crystal & space group & system & method & remark & result \\
\hline
orthorhombic B2 Ir2 Tb1 & No. 70 & (100)-oriented surface, 4.4 Å thick film & r2SCAN meta-GGA & - & net spin moment 1.22 μB per atom \\
cubic Cr4 Sc1 Ta1 & No. 216 & - & r2SCAN meta-GGA & - & N(E) within ~0.4 eV of E$_{F}$ 0.596 states/eV per atom \\
cubic Ag1 Cu4 In1 & No. 216 & - & BLYP & - & N(E) within ~0.4 eV of E$_{F}$ 0.326 states/eV per atom \\
monoclinic ordered Hf$_{0.5}$Ti$_{0.5}$Au & No. 12 & - & MACE-MPA-0 (machine-learned potential) & - & cell volume per atom 18.4 Å³ per atom \\
triclinic Cd3 S5 Se1 Zn3 & No. 1 & neutral Zn antisite on the Cd site (next to 4 S), 24-atom supercell, elemental reference states & DFT (PBEsol) & doubtful: it relaxed to a cell whose proportions differ from the given one's by over 8% & formation energy -0.40 eV \\
monoclinic Nb2 Te1 & No. 12 & substitutional S on the Te site (site 2 of 2), 1/12 substitution & SevenNet-l3i5 (machine-learned potential) & - & energy of substitution -0.99 eV \\
monoclinic Al2 As1 Ga4 Sb5 & No. 5 & - & r2SCAN meta-GGA & - & hole effective mass m$_{h}$* harmonically averaged over directions 0.126 m₀ \\
cubic Al1 Cr2 Fe1 & No. 216 & - & WC & doubtful & net spin moment 0.25 μB per atom \\
rhombohedral Bi2 Pb1 Po4 & No. 166 & 2D slab, 2 monolayers & SCAN+rVV10 & - & IP 4.84 eV \\
triclinic Hg2 Mg1 S1 Se2 & No. 1 & - & PET-OMat-S+D3(BJ) (machine-learned potential) & - & cell volume per atom 27.0 Å³ per atom \\
V3Cr4 & R3m & - & r2SCAN meta-GGA & - & lattice parameter a 4.067 angstrom; unit-cell parameter c 17.62 angstrom; ρ$_{calc}$ 7.122 g/cm³; mean distance to the closest neighbouring atom 2.464 angstrom; shortest interatomic contact 2.427 angstrom \\
monoclinic Pb5 Se7 Sn2 & No. 12 & substitutional I on the Se site (site 4 of 4), 1/14 substitution & r2SCAN meta-GGA & - & lattice parameter a 7.595 angstrom; unit-cell parameter c 4.404 angstrom; ⟨d⟩ from the doped site to its 6 NNs 3.342 angstrom; relative variation of the volume per atom 3.126 % \\
hexagonal Mo1 N2 Nb1 & No. 194 & (11$\bar{2}$0)-oriented surface, 4.3 Å thick film & DFT-LDA & - & N(E) within ~0.2 eV of E$_{F}$ 0.885 states/eV per atom \\
tetragonal Li1 Mn1 Pt2 Sn2 & No. 115 & - & HSE06 hybrid DFT & - & net spin moment 0.73 μB per atom \\
trigonal Ir1 K1 S2 & No. 164 & - & r2SCAN+SOC & doubtful: it includes the strain energy of another functional's geometry & formation enthalpy -0.89 eV/atom \\
trigonal C4 Si1 Ta2 Ti1 & No. 156 & (11$\bar{2}$0)-oriented surface, 6.5 Å thick film & PET-OMAD-S (machine-learned potential) & - & specific surface energy 2.13 J m⁻² \\
Pd2NiSn4 & R-3m & Sb substituting for Sn (7-fold site), 1 in 16 & rev-vdW-DF2 & - & N(E) within ~0.4 eV of E$_{F}$ 0.400 states/eV per atom \\
tetragonal Ni1 Ru2 Y3 & No. 123 & - & HISS & - & N(E) within ~0.4 eV of E$_{F}$ 0.357 states/eV per atom \\
cinnabar cadmium telluride & - & substitutional Ru on the Cd site, 1/12 substitution & DFT (PBEsol) & doubtful: the moment doesn't fit the electron count, so bands are partly filled on this k-mesh & net spin magnetic moment per cell 1.888 μ_B; maximum local spin moment 1.161 μ_B \\
orthorhombic Fe1 Ni5 & No. 65 & - & DFT (PBEsol) & - & net spin moment 0.97 μB per atom \\
tetragonal Ga8 Mg2 Ni1 & No. 123 & neutral vacancy on the Mg sublattice, 33-atom supercell, elemental reference states & r2SCAN meta-GGA & - & formation energy 0.21 eV \\
monoclinic Al2 Ga2 P3 Sb1 & No. 5 & neutral P antisite on the Al site, simulation box of 32 atoms & r2SCAN meta-GGA & - & mean outward displacement of first-shell atoms from the defect site 0.041 angstrom; maximum host-atom displacement Δr$_{max}$ 0.188 angstrom \\
monoclinic Ga3 In5 S2 Se4 Te2 & No. 6 & - & HSE06+D3 & - & cell volume per atom 28.6 Å³ per atom \\
trigonal S8 Sn3 Zr1 & No. 164 & substitutional Br on the S site (site 4 of 4), 1/24 substitution & Hartree-Fock & doubtful & net spin magnetic moment per cell 0.500 μ_B; maximum local spin moment 0.076 μ_B \\
orthorhombic Br3 Cu2 Rb1 & No. 63 & substitutional I on the Br site (4-fold site), 1/12 substitution & r2SCAN+D3(BJ) & - & energy of substitution 0.32 eV \\
orthorhombic tungsten trioxide & No. 60 & substitutional Ru on the W site, 1/8 substitution & DFT-LDA & doubtful: the moment doesn't fit the electron count, so bands are partly filled on this k-mesh & net spin magnetic moment per cell 1.557 μ_B; maximum local spin moment 0.747 μ_B \\
tetragonal Al1 Ir4 La2 Sn3 & No. 115 & neutral Al antisite on the Ir site (site 3 of 3), simulation box of 30 atoms & r2SCAN+SOC & - & N(E) within ~0.4 eV of E$_{F}$ 0.491 states/eV per atom \\
rutile tin dioxide & - & substitutional As on the O site, As doping level: 6.25% & PBEsol+SOC & - & net spin magnetic moment per cell 0.924 μ_B; maximum local spin moment 0.341 μ_B; maximum magnitude of the site-projected orbital moment 0.006 μ_B \\
monoclinic zirconia & - & substitutional Au on the Zr site, 1/8 substitution & WC & - & net spin magnetic moment per cell 1 μ_B; maximum local spin moment 0.318 μ_B \\
tetragonal Al4 Ga4 Mg5 & No. 87 & - & SevenNet-l3i5 (machine-learned potential) & - & single-crystal elastic constant C44 9.37 GPa; Poisson's ratio ν$_{H}$ in the Hill approximation 0.394; longitudinal sound speed in the polycrystalline material 4.409 km s⁻¹; shear sound speed (polycrystalline) 1.845 km s⁻¹; θ$_{D}$ from elastic constants 231.2 K \\
tetragonal Ag5 Al1 & No. 123 & neutral Al antisite on the Ag site (site 3 of 3), simulation box of 24 atoms & rVV10 & - & N(E) within ~0.4 eV of E$_{F}$ 0.261 states/eV per atom \\
orthorhombic Au5 Mn1 Zn2 & No. 55 & neutral vacancy on the Au sublattice (site 1 of 3), 32-atom supercell, elemental reference states & PET-OMat-S (machine-learned potential) & - & formation energy 0.66 eV \\